formula	space group	functional	remark	electron effective mass m* [mₑ]
LaSb2O4I	P4/mmm	HSE06	-	0.22
Li2PbGeS3Se	Cm	LAK	-	0.43
Mg2PbI6	C2/m	r2SCAN+rVV10	-	0.53
Na2InI3	Immm	TASK	doubtful	0.35